compound	space group	case	method	remark	result
otherwise H-covered Si(001)-2×1, with its top layer of Ge	-	band of the rock of BH2 bonded to two Ge (mixed with the twist of BH2 bonded to two Ge; one mode per cell) at the reacting site after the step B2H6(g) → BH3* + BH3(g) (at the two atoms of one dimer (bare Ge and bare Ge)), 2.4 nm² surface cell	PBEsol	the product may have lower forms	harmonic wavenumber 578 cm-1
amorphous SiO2 with 4.1 OH per nm²	-	band of the Si-O stretch of OH bonded to Si (mixed with the bend of OH bonded to Si; the higher in wavenumber of 2 such; one mode per cell) at the reacting site after the step O-H* + SiMe3Cl → O-SiMe3* + HCl, 1.5 nm² cell	rev-vdW-DF2	such values missed their lab check in r2SCAN+rVV10; one small patch, and a learned potential made the glass; the product may have lower forms	harmonic wavenumber 968 cm-1
β-Si3N4	P63/m	C on Si's site next to Ge on Si's site, charge 0, Cs symmetry, local vibrational mode: the 4th highest of 4, in a phonon gap	r2SCAN	its lab check passed, but had no case like this; may lie within the host's longitudinal optical band	harmonic wavenumber 767 cm-1; harmonic wavenumber (¹³C in place of ¹²C at the defect's C) 759 cm-1
bare AlN(10-10)	-	band of the rock of CH3 bonded to N (the 2nd highest in wavenumber of 4 such; one mode per cell) at the reacting site after the step SiMe3(NMe2) → SiMe3* + NMe2*, 0.9 nm² cell	r2SCAN+rVV10	the product may have lower forms	harmonic wavenumber 1148 cm-1; harmonic wavenumber with D in place of H 925 cm-1
bare (-111) surface of monoclinic HfO₂	-	band of the rock of CH3 bonded to N (mixed with the antisymmetric N-C stretch of CH3 bonded to N; skeletal bend at Hf bonded to N and six O; the 3rd highest in wavenumber of 3 such; one mode per cell) at the reacting site after the step SiMe3(NMe2) → SiMe3* + NMe2*, 1.3 nm² surface cell	r2SCAN+rVV10	such values missed their lab check in r2SCAN+rVV10; the product may have lower forms	harmonic wavenumber 1041 cm-1; harmonic wavenumber with D in place of H 819 cm-1
hydroxylated α-Al₂O₃(0001) surface with 15.3 bridging OH groups per nm²	-	band of the bend of OH bonded to two Al and Mo (mixed with the bend of OH bonded to two Al; the highest in wavenumber of 4 such; one mode per cell) at the reacting site after the step O-H* + MoOCl4 → O-MoOCl3* + HCl, 1.4 nm² surface cell	PBEsol	such values missed their lab check in r2SCAN+rVV10; the product may have lower forms	harmonic wavenumber 1134 cm-1